DFT results

1. monoclinic HfO2, space group P21/c, doped with lead (6.25% of cation sites) and containing 3.12% compensating oxygen vacancies, stress-free, one quasi-random Hf30Pb2O62 cell: HSE06 on r2SCAN+rVV10 geometries (remark: not checked against measurements) energy relative to the polar Pca21 phase -33.7 meV per formula unit
2. antipolar orthorhombic (Pbca) ZrO2 with Ti on 25% of the cation sites, stress-free, one quasi-random Zr24Ti8O64 cell: HSE06 on r2SCAN+rVV10 geometries (remark: not checked against measurements) energy relative to the polar Pca21 phase 26.7 meV per formula unit
3. tetragonal P42/nmc HfO2 with Ba substituting 9.38% of the cation sites and charge-compensating vacancies on 4.69% of the O sites, stress-free, one quasi-random Hf29Ba3O61 cell: DFT-LDA (remark: the same calculation in r2SCAN+rVV10 missed its lab check; a more distorted form of the stress-free polar phase is lower; the tetragonal cell is distorted, and is tetragonal only on average) energy relative to the polar Pca21 phase -72.0 meV per formula unit
4. monoclinic (P21/c) HfO2 with Al on 12.5% of the cation sites and compensating vacancies on 3.12% of the O sites, with the dopants clustered on neighbouring sites, stress-free, Hf28Al4O62 cell: DFT (PBEsol) (remark: not checked against measurements) energy relative to the polar Pca21 phase -48.5 meV per formula unit
5. P21/c HfO2 with 6.25% of the cations replaced by Sn, stress-free, one quasi-random Hf30Sn2O64 cell: HSE06 on r2SCAN+rVV10 geometries (remark: not checked against measurements) energy relative to the polar Pca21 phase -65.4 meV per formula unit
6. tetragonal P42/nmc HfO2 with Co substituting 6.25% of the cation sites and charge-compensating vacancies on 3.12% of the O sites, stress-free, one quasi-random Hf30Co2O62 cell: HSE06 on r2SCAN+rVV10 geometries (remark: the same calculation in r2SCAN+rVV10 missed its lab check; the tetragonal cell is distorted, and is tetragonal only on average) energy relative to the polar Pca21 phase 13.2 meV per formula unit
7. vacancy-compensated Ni-doped HfO2 in the antipolar Pbca structure, 3.12% Ni on cation sites, 1.56% V_O on O sites, stress-free, one quasi-random Hf31NiO63 cell: r2SCAN meta-GGA (remark: not checked against measurements) energy relative to the polar Pca21 phase -7.9 meV per formula unit
8. antipolar orthorhombic (Pbca) ZrO2 with Ce on 12.5% of the cation sites, with the dopants clustered on neighbouring sites, stress-free, Zr28Ce4O64 cell: DFT-LDA (remark: not checked against measurements) energy relative to the polar Pca21 phase -7.3 meV per formula unit